Computed values

compound	symmetry	case	theory	remark	result
Nb3VC2N2	Cm	+2% uniaxial strain along [001], other dimensions held	PBEsol	-	N(E) within ~0.2 eV of E_F 0.573 states/eV per atom; strain energy 6.532 meV per atom; stress along the uniaxial loading direction (positive for tension) 10.07 GPa
As3ReTa	Cm	-	PBE	-	N(E) within ~0.2 eV of E_F 0.362 states/eV per atom
Mo3N4Zr	Cmmm	-	LDA	-	N(E) within ~0.2 eV of E_F 0.564 states/eV per atom
GeNbSiTa	Pmm2	at p = 6 GPa	r2SCAN	-	N(E) within ~0.2 eV of E_F 0.328 states/eV per atom
AlCo	R-3m	-	PBEsol	-	N(E) within ~0.2 eV of E_F 0.898 states/eV per atom; mean Fermi speed 3.481 10⁵ m/s; electron spin polarization in an energy window around E_F -24.77 %; maximum site-projected spin moment 0.620 μB; Drude plasma energy ħω_p averaged over directions 5.659 eV; in-plane Drude plasma frequency 4.869 eV
L21 MgNi2Sn	-	-	PBE	-	N(E) within ~0.2 eV of E_F 0.513 states/eV per atom; mean Fermi speed 6.419 10⁵ m/s
Na6CO	P-6m2	-	PBE	-	N(E) within ~0.2 eV of E_F 0.330 states/eV per atom
Se4SnZr	-	2D slab, +0.5% in-plane uniaxial strain perpendicular to the shortest lattice vector	PBEsol	-	N(E) within ~0.2 eV of E_F 0.200 states/eV per atom; strain energy 0.113 meV per atom; 2D uniaxial stress σ (positive in tension) 0.254 N/m
B2 CdSc	-	-	optB86b-vdW	-	N(E) within ~0.2 eV of E_F 1.083 states/eV per atom; mean Fermi speed 3.261 10⁵ m/s
HfTiAg	I4mm	+1% biaxial strain in the (100) plane	PBEsol	-	N(E) within ~0.2 eV of E_F 0.524 states/eV per atom; mean Fermi speed 3.940 10⁵ m/s; strain energy 2.051 meV per atom; average in-plane normal stress (+ tensile, − compressive) 2.001 GPa
Si4TiZr	F222	biaxially strained by -0.8% in the (010) plane	optB86b-vdW	-	N(E) within ~0.2 eV of E_F 0.355 states/eV per atom; strain energy 2.687 meV per atom; average in-plane normal stress (+ tensile, − compressive) -3.398 GPa
Mo2Re	Fmmm	-	PBEsol	-	N(E) within ~0.2 eV of E_F 0.875 states/eV per atom; mean Fermi speed 6.567 10⁵ m/s
MoS6Ta3	R3	-	r2SCAN	doubtful: the average over energy may be far from the value at the Fermi level itself, and can even change the other way	N(E) within ~0.2 eV of E_F 0.543 states/eV per atom
CoNi2Ru	Cc	+1.2% [100] uniaxial strain	PBE	-	N(E) within ~0.2 eV of E_F 1.448 states/eV per atom; electron spin polarization in an energy window around E_F -32.44 %; maximum site-projected spin moment 1.631 μB; strain energy 1.318 meV per atom; stress along the uniaxial loading direction (positive for tension) 3.187 GPa
AlNZr2	P63/mmc	-	PBE	-	N(E) within ~0.2 eV of E_F 0.384 states/eV per atom
CrB-type ScSi	Cmcm	-	revTPSS	-	N(E) within ~0.2 eV of E_F 0.513 states/eV per atom; mean Fermi speed 4.324 10⁵ m/s